bare (-111) surface of monoclinic ZrO2, N atom (bonded to 3 H, and to Zr of the surface; donating an H bond to O) of intact adsorbed NH3, 0.75 nm⁻² coverage by r2SCAN ΔSCF on r2SCAN+rVV10 geometries (remark: not checked against measurements) → core-level N 1s binding-energy shift (relative to N bonded to 3 H in gaseous NH3) -0.04 eV, initial-state part of the N 1s shift (relative to N bonded to 3 H in gaseous NH3) 1.86 eV, final-state (screening) part of the N 1s shift (relative to N bonded to 3 H in gaseous NH3) -1.90 eV
bare monoclinic HfO2(001), O atom (bonded to C, and to 2 Hf of the surface) of intact adsorbed Mo(CO)6, coverage 0.95 per nm² by r2SCAN ΔSCF on r2SCAN+rVV10 geometries (remark: not checked against measurements; the surface is metastable, as it has a lower form; a bond of the surface opens) → core-level O 1s binding-energy shift (relative to O bonded to C in gaseous hexacarbonylmolybdenum) -2.47 eV, initial-state part of the O 1s shift (relative to O bonded to C in gaseous hexacarbonylmolybdenum) -1.13 eV, final-state (screening) part of the O 1s shift (relative to O bonded to C in gaseous hexacarbonylmolybdenum) -1.34 eV
transfer of the cyclic CCHCHCHCH ligand from adsorbed Rh(cyclo[CCHCHCHCH])(CO)2 to the Rh(100) surface, giving Rh(CO)2* and cyclo[CCHCHCHCH]* by harmonic transition-state theory on optB88-vdW//rev-vdW-DF2 (remark: the same calculation in rev-vdW-DF2 missed its lab check on barriers) → log10 of the backward rate constant in s⁻¹ (300 °C, per site at unit coverages) 11.5
an α-In2Se3-type monolayer of Ga2S2Se (S-Ga-Se-Ga-S from the bottom), in a form that is polar, but stacked as AbBaC, on its own relaxed lattice by r2SCAN+rVV10 (remark: not checked against measurements) → energy relative to the polar form 0.46 meV per 5-atom cell
α-quartz SiO2 (space group P3_221), Li in an interstitial position complexed with a B-on-Si substitution, charge +1, spin 1/2, about C1 symmetry, nucleus: O with 2 Si at 1.60 to 1.62 Å, 2.61 Å from the atom with the most spin by HSE06 → isotropic ¹⁷O hyperfine coupling a -3.63 MHz, axial ¹⁷O hyperfine coupling b (A∥ = a + 2b) -3.68 MHz, quadrupole coupling eQVzz/h of ¹⁷O -5.23 MHz, field-gradient asymmetry η 0.26, net spin on the atom (in its Voronoi cell) 0.017 electrons, net s spin on the atom (in its PAW sphere) 0.001 electrons
4H-SiC (space group P63mc), P on C's site next to a vacancy of C, on the hexagonal site of C and the quasi-cubic site of C, net spin 1 μB at charge +2 and 0 μB at charge +1, in a metastable form at charge +2 by HISS (remark: this method missed its lab check) → transition level above valence band (+2/+1) 1.28 eV, transition level below conduction band (+2/+1) 2.40 eV
O-vacancy center plus extra Cl in the near-interface region of the HfO2/Si(001) structure, located 0.3 Å into the amorphous HfO2 film from interface 1, the upper (001) silicon surface by r2SCAN (remark: one site in one model; the defect moves or rebonds away from this site; a nearby site is lower; includes a wider rearrangement of the stack; not checked against measurements) → passivation reaction energy (negative if exothermic) exchanging atoms with Cl2 molecules (Fermi level at mid-gap of Si) -3.01 eV, passivation reaction energy (negative if exothermic) from HCl, releasing 1/2 H2 (Fermi level at mid-gap of Si) -2.04 eV
zinc-blende CdTe (space group F-43m), Bi on Cd's site by r2SCAN+rVV10 with HSE06 band edges + a polaron self-interaction correction (remark: such peaks were too low in GaN) → emission peak if radiative (hole capture at charge 0) 0.81 eV
WF6_ad on the Si termination of tetragonal WSi2(112) already bearing Cl adatoms at an areal density of 6.4 nm⁻², slab cell with a surface area of 1.24 nm² by RPBE//rev-vdW-DF2 (remark: the same calculation in rev-vdW-DF2 missed its lab check on clean surfaces; the surface itself rearranges; the layer has a lower arrangement that the search missed; may include a further rebuilding of the surface; it binds differently on the clean surface) → change in adsorption energy from the clean surface (positive if weaker) 0.50 eV
NiAl (space group Pm-3m), sulfur atoms randomly occupying aluminum lattice sites, c = 2.8/100 per lattice site, or 6% relative to Al sites only, static ions, directional average by LDA + Kubo-Greenwood on PBEsol geometries → residual resistivity 22.2 μΩ cm, residual resistivity per defect concentration 7.8 μΩ cm per % of sites
reactant complex of the gas-phase protolysis Hf(N(CH3)2)3Cp + HCOOH → Hf(N(CH3)2)3(HCOO) + CpH, singlet state by ωB97X-D3(BJ) → Hf-C distance (bond that the reaction breaks) 2.49 Å, Hf-C Mayer bond order (bond that the reaction breaks) 1.72, H-O distance (bond that the reaction breaks) 1.07 Å, H-O Mayer bond order (bond that the reaction breaks) 0.74, Hf-O distance (bond that the reaction forms) 3.97 Å, Hf-O Mayer bond order (bond that the reaction forms) 0.05
the reaction SiCl3OC(CH3)(CHC(CH3)(O))* → acac* + SiCl3* on Co/Si-terminated CoSi2(110), acac: acetylacetonate by RPBE//rev-vdW-DF2 (remark: not checked against measurements; a lower, chelated state may have been missed) → reaction energy (each species adsorbed separately) -0.63 eV